DFT results

## (010)-oriented Sr₆S₅Se surface (space group C2/m, #12), 6.4 Å thick
DFT (PBEsol) results
E_vac − E_VBM: 3.7 eV